Simulation summary

GGA-PBEsol predicts that a (0001) film of Ni2Sn3 (about 12 Å thick) has a calculated bandgap energy of 0.00 eV.
HSE predicts that the ordered CuIn0.5Al0.5Te2(100) surface in I-4, No. 82 (15.2 Å film) has a calculated bandgap energy of 1.72 eV.
r²SCAN predicts that the CaPdIn2(001) surface in Cmcm, No. 63 (7.7 Å film) has a calculated bandgap energy of 0.00 eV.
HSE predicts that the (001) surface of Au8CuIn2 in Immm (5.9 Å film) has a calculated bandgap energy of 0.00 eV.